First-principles data

Task: estimate the r2SCAN+rVV10 result for acetic acid adsorbed on GaN(10-10), with one NH2 on each top Ga and one H on each top N (non-dissociative adsorption, θ = 1.01 nm⁻²) (remark: at best metastable, as a reacted form is lower in r2SCAN+rVV10).
Answer: substrate deformation energy E<sub>def</sub>,sub 0.32 eV, energy cost of distorting the adsorbate from its free geometry to its adsorbed geometry 0.50 eV, interaction energy of the deformed adsorbate and surface -1.67 eV and nonlocal correlation contribution to the adsorption energy (dispersion) -0.23 eV

Task: estimate the r2SCAN+rVV10 result for WCl<sub>5</sub> on the clean bixbyite In<sub>2</sub>O<sub>3</sub>(111) surface (non-dissociative adsorption, θ = 0.56 nm⁻²) (remark: the gap nearly closes, so it's sensitive to the cell and method; at best metastable, as a reacted form is lower in r2SCAN+rVV10).
Answer: substrate deformation energy E<sub>def</sub>,sub 2.25 eV, energy cost of distorting the adsorbate from its free geometry to its adsorbed geometry 2.07 eV, interaction energy of the deformed adsorbate and surface -7.55 eV, nonlocal correlation contribution to the adsorption energy (dispersion) -0.61 eV, ΔE<sub>ZPE</sub> on adsorption 0.02 eV and highest normal-mode wavenumber of the adsorbate in the harmonic approximation 382 1/cm

Q: What does r2SCAN+rVV10 give for Hf(NEtMe)4 adsorbed on bare Si0.5Ge0.5(100), with buckled dimers (p(2×2)) (non-dissociative adsorption, θ = 0.41 nm⁻²) (remark: one random arrangement of the alloy)?
A: The substrate deformation energy E<sub>def</sub>,sub is 0.87 eV, the energy cost of distorting the adsorbate from its free geometry to its adsorbed geometry is 2.86 eV, the interaction energy of the deformed adsorbate and surface is -7.58 eV and the nonlocal correlation contribution to the adsorption energy (dispersion) is -0.99 eV.

Q: What does r2SCAN+rVV10 give for acetic acid adsorbed on zinc-blende ZnS(110), with one H2S for each top Zn, a third of them split into SH and H (non-dissociative adsorption, θ = 0.82 nm⁻²)?
A: The substrate deformation energy E<sub>def</sub>,sub is 0.14 eV, the energy cost of distorting the adsorbate from its free geometry to its adsorbed geometry is 0.06 eV, the interaction energy of the deformed adsorbate and surface is -0.91 eV and the nonlocal correlation contribution to the adsorption energy (dispersion) is -0.20 eV.

Task: estimate the r2SCAN+rVV10 result for hexafluoroacetylacetone (enol) adsorbed on hydroxylated β-Ga2O3(010), with 5.8 terminal OH and 5.8 bridging OH per nm² (non-dissociative adsorption, θ = 0.73 nm⁻²).
Answer: substrate deformation energy E<sub>def</sub>,sub 1.68 eV, energy cost of distorting the adsorbate from its free geometry to its adsorbed geometry 3.36 eV, interaction energy of the deformed adsorbate and surface -6.23 eV and nonlocal correlation contribution to the adsorption energy (dispersion) -0.64 eV